DFT results

Q: What does r2SCAN, with polar phonons by Feynman's polaron give for lithium metatitanate (Li₂TiO₃) [C2/m]?
A: The mass of the electrons' large polaron is 3.401 mₑ.

Q: What does r2SCAN+rVV10, with polar phonons by Feynman's polaron give for LiSrAgTe₂ [P3m1]?
A: The mass of the electrons' large polaron is 0.206 mₑ and the mass of the holes' large polaron is 0.543 mₑ.